Simulation summary

At the PBEsol on HSE06 geometries level, the Hᵢ–v_Al pair in wurtzite aluminum nitride in No. 186 (charge -1, spin 1/2, about Cs symmetry, nucleus: Al with 4 N at 1.87 to 1.93 Å, 1.87 Å from the atom with the most spin, mean of 2 alike) shows a quadrupole coupling constant CQ(²⁷Al) of 6.22 MHz and a site spin magnetisation (Voronoi-cell integration) of -0.001 electrons.
At the DD-PBE0 on HSE06 geometries level, v_Al in theta-alumina (charge -1, spin 1, on the Al site with 4 O at a mean 1.77 Å, about C2h symmetry, nucleus: Al with 6 O at 1.89 to 1.96 Å, part of the defect, 3.61 Å from the atom with the most spin) shows a quadrupole coupling constant CQ(²⁷Al) of 6.69 MHz and a site spin magnetisation (Voronoi-cell integration) of 0.000 electrons.